Computed values

ωB97M-V//ωB97X-D3(BJ) run on insertion reaction CuCl + SiHCl → Cu(SiHCl2) in the gas phase (remark: this method missed its lab check on transition metals' reaction enthalpies) finished: Δ_rH(298 K) = -214.7 kJ mol⁻¹, Δ_rG(100 °C, 1 bar) = -158.8 kJ mol⁻¹, Δ_rG(200 °C, 1 bar) = -143.6 kJ mol⁻¹, Δ_rG(300 °C, 1 bar) = -128.5 kJ mol⁻¹, Δ_rG(400 °C, 1 bar) = -113.5 kJ mol⁻¹
CCSD(T)//ωB97X-D3(BJ) run on oxidative addition Pt(CH3)2(CO)(g) + CH4(g) → PtH(CH3)3(CO)(g) (remark: the same calculation in ωB97M-V missed its lab check on transition metals' reaction enthalpies; a species has a lower, rearranged form) finished: Δ_rH(298 K) = 116.3 kJ mol⁻¹
PBE0-D3(BJ)//ωB97X-D3(BJ) run on insertion reaction VOCl3 + SiF2 → VO(SiClF2)Cl2 in the gas phase (remark: the same calculation in ωB97M-V missed its lab check on transition metals' reaction enthalpies; a species has a lower, rearranged form) finished: Δ_rH(298 K) = -126.3 kJ mol⁻¹
r2SCAN-D4//ωB97X-D3(BJ) run on the gas-phase ligand exchange MoH2(O)Cl2 + BH3 → MoH3(O)Cl + BH2Cl (remark: not checked against measurements) finished: Δ_rH(298 K) = -4.8 kJ mol⁻¹
ωB97M-V//ωB97X-D3(BJ) run on vapor-phase ligand metathesis of GaH(CH3)2 with AlH3 giving GaH2(CH3) and AlH2(CH3) (remark: not checked against measurements) finished: Δ_rH(298 K) = -12.5 kJ mol⁻¹, Δ_rG(100 °C, 1 bar) = -20.2 kJ mol⁻¹, Δ_rG(200 °C, 1 bar) = -22.3 kJ mol⁻¹, Δ_rG(300 °C, 1 bar) = -24.4 kJ mol⁻¹, Δ_rG(400 °C, 1 bar) = -26.6 kJ mol⁻¹
r2SCAN-D4//ωB97X-D3(BJ) run on protonolysis reaction Nb(NH2)F4(g) + NH3(g) → Nb(NH2)2F3(g) + HF(g) (remark: the same calculation in ωB97M-V missed its lab check on transition metals' reaction enthalpies) finished: Δ_rH(298 K) = 83.5 kJ mol⁻¹
PW6B95-D3(BJ)//ωB97X-D3(BJ) run on oxidative addition Pt(CH3)2(CO)2(g) + SiH2Cl2(g) → PtH(SiHCl2)(CH3)2(CO)2(g) (remark: the same calculation in ωB97M-V missed its lab check on transition metals' reaction enthalpies) finished: Δ_rH(298 K) = 21.1 kJ mol⁻¹
ωB97M-V//ωB97X-D3(BJ) run on vapor-phase ligand metathesis of InHCl2 with SiH4 giving InH2Cl and SiH3Cl (remark: not checked against measurements) finished: Δ_rH(298 K) = 18.9 kJ mol⁻¹, Δ_rG(100 °C, 1 bar) = 15.0 kJ mol⁻¹, Δ_rG(200 °C, 1 bar) = 13.7 kJ mol⁻¹, Δ_rG(300 °C, 1 bar) = 12.4 kJ mol⁻¹, Δ_rG(400 °C, 1 bar) = 11.1 kJ mol⁻¹